compound & system & method & remark & result \\
\hline
fluorinated α-Al2O3(0001), with 15.3 F per nm² & ligand transfer F* + SiH2Cl2 → Cl* + SiH2FCl, which hands Cl to a top Al atom (originally bonded to 3 O and 3 F), 1.37 nm² cell & ωB97M-V//r2SCAN+rVV10 & not checked against measurements; a surface atom is also pulled from its site & final-state energy before desorption, relative to the separated reactants 1.69 eV \\
N2O(a) → NO(a) + N(a) on the Mo(110) surface with a preadsorbed chlorine density of 8.9 atoms/nm² & 1.12 nm² cell & r2SCAN+rVV10//rev-vdW-DF2 & not checked against measurements; the layer rearranges into a higher form than its reference, and a lower one may exist; an adsorbed state may be short-lived & ΔE_rxn (species adsorbed separately) -1.66 eV \\
the reaction Zr(CH3)2(Cp)* → Zr(CH3)2* + (Cp)* on Si-terminated ZrSi2(021) (axes c < a < b) & - & rev-vdW-DF2 & this method puts whole depositions too far uphill & ΔE_rxn (species adsorbed separately) 0.76 eV \\
the reaction Ti(N(CH3)2)2Cl2* + SiCl3* → Ti(N(CH3)2)2Cl* + SiCl4* on Si/Ti-terminated Ti5Si3(0001) & - & RPBE//rev-vdW-DF2 & this method puts whole depositions too far uphill; the program warned about an electronic state & ΔE_rxn (species adsorbed separately) 0.94 eV \\
the reaction CH2C(O)CHC(CH)O* + O* → CHC(O)CHC(CH)O* + OH* on Ir(100) & - & rev-vdW-DF2 & not checked against measurements & ΔE_rxn (species adsorbed separately) -0.15 eV \\
AlH2(CH3)* splitting into AlH2* and CH3* on the (110) facet of D0₂₃-ZrAl3, Al-terminated & - & optB88-vdW//rev-vdW-DF2 & this method puts whole depositions too far uphill & ΔE_rxn (species adsorbed separately) 0.56 eV \\
elementary step Ti(C6H6)* → Ti* + C6H6* on the N/Ti-terminated TiN(100) slab & - & rev-vdW-DF2 & this method puts whole depositions too far uphill & ΔE_rxn (species adsorbed separately) 1.68 eV \\
Cl-terminated Si0.5Ge0.5(100)-(2×1) with one Cl per dimer atom & etch step (*Si)2SiCl2 + H(g) → (*Si)SiHCl2 + *Si• (H• breaking the Si-Si back bond; once the site has reacted with 1 Cl2), at a site with one Si that starts bonded to Cl at 2.04, Cl at 2.06, Si at 2.33 and Si at 2.33 Å, whose 2.33 Å bond breaks, 1.22 nm² cell & rev-vdW-DF2//r2SCAN+rVV10 & not checked against measurements; includes the strain of a crowded layer; one random arrangement of the alloy & relative energy of the product (separated reactants = 0) -2.00 eV \\
CHCHCCHC(ads) → CHCCHC(ads) + CH(ads) on HfSi(210) (Si termination, cell axes b < c < a) & - & optB88-vdW//rev-vdW-DF2 & not checked against measurements & ΔE_rxn (species adsorbed separately) 0.64 eV \\
P-doped amorphous SiO2 (PSG) with eight Si atoms for every P atom (simulation cell Si32P4O74) & reaction P=O + HCl → P(Cl)-OH of one molecule with one P=O bond, at one 1.45 Å bond picked for a low transition state, with the attacked P bonded to 4 O, and the double bond's O to 1 P & r2SCAN+rVV10 & this method missed its lab check on reaction energies; the glass is a bond-switching model & reaction energy relative to the gas-phase molecule and the pristine glass (negative = exothermic) 0.65 eV \\
the reaction AlCl* → Al* + Cl* on Al/Cu-terminated θ-CuAl2(101) & - & rev-vdW-DF2 & this method puts whole depositions too far uphill & ΔE_rxn (species adsorbed separately) -0.01 eV \\
Ge(111):H with one H per top Ge & etch step Cl(g) → Cl (on its neighbour Ge), with the surface's Ge-Ge parted (the first reaction of Cl• near the Ge-Ge back bond of (*Ge)GeCl3; once the site has reacted with 2 HCl), 1.25 nm² cell & RPBE//r2SCAN+rVV10 & not checked against measurements; its electronic state is in doubt; without the halogen atom's spin-orbit coupling & energy of reaction, separated reactants to product -2.36 eV \\
the reaction HfNBr* → HfBr* + N* on Hf/N-terminated HfN(100) & - & RPBE//rev-vdW-DF2 & this method puts whole depositions too far uphill & ΔE_rxn (species adsorbed separately) 2.85 eV \\
dissociation of adsorbed AlH(CH3)2 into adsorbed AlH(CH3) and CH3 on the Al-terminated RuAl(100) surface precovered with 14.9 aluminum atoms per nm² & 1.07 nm² cell & optB88-vdW//rev-vdW-DF2 & this method puts whole depositions too far uphill; the layer is metastable & ΔE_rxn (species adsorbed separately) -0.03 eV \\
reaction SiIOC(CH3)(CHC(CH3)(O))* → SiOC(CH3)(CHC(CH3)(O))* + I* on Ni/Si-terminated NiSi(010) (axes b < a < c) & - & RPBE//rev-vdW-DF2 & not checked against measurements & ΔE_rxn (species adsorbed separately) -0.13 eV \\
(2×1) Si(100) with one hydrogen atom chemisorbed on each atom of the surface dimers & etch step (*Si)2(*SiH)Si• + IF5(g) → (*Si)2(*SiH)SiF + IF4(g) (the dangling bond taking F from IF5), 1.18 nm² cell & HSE06-D3(BJ)//r2SCAN+rVV10 with a ωB97M-V cluster correction & not checked against measurements; other bonds change too & energy of reaction for infinitely separated reactants and products -1.86 eV; adsorbed product complex energy with respect to the isolated reactants -3.59 eV; desorption energy E_des of the volatile product 1.72 eV \\
the reaction MoOI2* → MoOI* + I* on Si-terminated Mo5Si3(110) & - & rev-vdW-DF2 & this method puts whole depositions too far uphill & ΔE_rxn (species adsorbed separately) -0.12 eV \\
the reaction SiH3Cl* → SiH2Cl* + H* on Si-terminated PtSi(011) (axes b < a < c) precovered with 5.1 F per nm² & 1.58 nm² cell & optB88-vdW//rev-vdW-DF2 & not checked against measurements; the surface itself rearranges; the layer rearranges into a higher form than its reference, and a lower one may exist; the products may have a lower form, or attract & ΔE_rxn (species adsorbed separately) 0.73 eV \\
adsorbate-free MgO(100) & etch step CCl4(g) → CCl3 (on 2 Mg) + Cl (on 2 Mg), where the CCl3 is held only through its Cl, with no bond from its C to the surface (CCl4 breaking its C-Cl bond), 1.41 nm² cell & HSE06-D3(BJ)//r2SCAN+rVV10 & not checked against measurements; a far lower form of the product probably exists & relative energy of the product (separated reactants = 0) 0.85 eV \\
the reaction AlH(CH3)2* → Al(CH3)2* + H* on Al/Rh-terminated RhAl(110) precovered with 7.9 CH3 per nm² & 1.01 nm² cell & RPBE//rev-vdW-DF2 & this method puts whole depositions too far uphill & ΔE_rxn (species adsorbed separately) 0.64 eV \\
Si3H8* + Cl* → SiH3SiH2SiH2* + HCl* on Mo3Si(110) (Si termination, precovered with 8.9 Cl per nm²) & 1.35 nm² cell & rev-vdW-DF2 & not checked against measurements; the layer rearranges into a higher form than its reference, and a lower one may exist; the surface itself rearranges; an adsorbed state may be short-lived & ΔE_rxn (species adsorbed separately) 0.13 eV \\
α-cristobalite SiO2(101) at 4.9 NH2/nm² & etch step (*O)3Si(NH2) + HCl(g) → (*O)3SiCl + NH3(g) (HCl replacing NH2), 1.63 nm² cell & HSE06-D3(BJ)//r2SCAN+rVV10 with a CCSD(T) cluster correction & not checked against measurements; the surface is metastable, as it has a lower form & energy of reaction for infinitely separated reactants and products -0.21 eV; adsorbed product complex energy with respect to the isolated reactants -0.53 eV; desorption energy E_des of the volatile product 0.32 eV \\
Ta(110) with a terrace F density of 0.8 per nm² & etch step *TaOF + *F → TaOF2(g) (the Ta is an adatom, and takes F from the terrace), 1.23 nm² cell & r2SCAN+rVV10 & not checked against measurements; the open-shell product is less sure & energy change of reaction through to fully separated products 5.18 eV; product desorption energy from the most stable adsorption geometry found 4.86 eV \\
non-crystalline Si3N4 with areal densities of 4.3 fluorine atoms/nm² and 4.3 NH groups/nm² & etch step F2(g) → F (on a further H) + F (on a further N), with the surface's N-H parted, which frees HF (the first reaction of F2 near the Si-N back bond of (*N)3SiF), near the site: one N that starts bonded to Si at 1.74, Si at 1.77 and Si at 1.79 Å, 1.16 nm² cell & RPBE//r2SCAN+rVV10 & not checked against measurements; its edge-sharing tetrahedra may be unusually reactive; one patch of a glass that a learned potential made; one site of one small amorphous model; the surface is metastable, as it has a lower form & relative energy of the product (separated reactants = 0) -1.42 eV \\
the reaction H2O* + I* → HI* + OH* on Sc/Si-terminated ScSi(010) (axes c < a < b) & - & rev-vdW-DF2 & not checked against measurements & ΔE_rxn (species adsorbed separately) 1.06 eV \\
a-SiC:H with 42 at.% H (modeled as Si40C44H60) & reaction Si-Si + CH3OH → Si-OCH3 + H-Si of one molecule with one Si-Si bond, lowest found in a search over such bonds & rev-vdW-DF2 on r2SCAN+rVV10 geometries & the same calculation in r2SCAN+rVV10 missed its lab check on reaction energies; the glass is a bond-switching model & reaction energy relative to the gas-phase molecule and the pristine glass (negative = exothermic) -0.12 eV \\
amorphous carbon-doped silicon oxide (SiCOH) with a methyl/Si molar ratio of one third (represented by Si30C10O55H30) & reaction Si-O + HBr → Si-Br + H-O of one molecule with one Si-O bond, at one 1.63 Å bond picked as typical, with the attacked Si bonded to 3 O and 1 C, and the leaving O to 2 Si at an angle of 144° to the bond & r2SCAN on r2SCAN+rVV10 geometries & the same calculation in r2SCAN+rVV10 missed its lab check on reaction energies; the glass is a bond-switching model; the attacked bond doesn't fully break & reaction energy relative to the gas-phase molecule and the pristine glass (negative = exothermic) 1.42 eV \\
Al3O3N in non-crystalline form & reaction Al-N + HCl → Al-Cl + H-N of one molecule with one Al-N bond, at one 1.89 Å bond picked as typical, with the attacked Al bonded to 2 O and 2 N, and the leaving N to 4 Al at angles of 95°, 105° and 127° to the bond & rev-vdW-DF2 on r2SCAN+rVV10 geometries & the same calculation in r2SCAN+rVV10 missed its lab check on reaction energies; a learned potential made the glass; other bonds change too; the search is unsure in glasses with a metal; the molecule falls apart with no barrier & reaction energy relative to the gas-phase molecule and the pristine glass (negative = exothermic) 2.13 eV \\
reaction Ni(CH3CH(CH2)CH3)(tmeda)Cl* → Ni(CH3C(CH2)CH3)(tmeda)Cl* + H* on Al-terminated Ni2Al3(10-11) & tmeda: tetramethylethylenediamine & RPBE//rev-vdW-DF2 & this method puts whole depositions too far uphill; a pose with a barely broken bond is lower & ΔE_rxn (species adsorbed separately) -0.32 eV \\
reaction hfac* + HI* → Hhfac* + I* on Cu(111) & Hhfac: hexafluoroacetylacetone (enol), hfac: hexafluoroacetylacetonate & optB88-vdW//rev-vdW-DF2 & not checked against measurements & ΔE_rxn (species adsorbed separately) -1.44 eV \\
amorphous TeO2 & reaction Te-O + HF → Te-F + H-O of one molecule with one Te-O bond, at one 1.89 Å bond picked for a low transition state, with the attacked Te bonded to 4 O, and the leaving O to 2 Te at an angle of 107° to the bond & r2SCAN+rVV10 & this method missed its lab check on reaction energies; a learned potential made the glass & reaction energy relative to the gas-phase molecule and the pristine glass (negative = exothermic) -0.55 eV \\
reaction of adsorbed Al(CH3)3Cl with adsorbed Rh(CO)2 to form adsorbed Al(CH3)2Cl and Rh(CH3)(CO)2 on Rh(100) & - & r2SCAN+rVV10//rev-vdW-DF2 & this method puts whole depositions too far uphill & ΔE_rxn (species adsorbed separately) -1.48 eV \\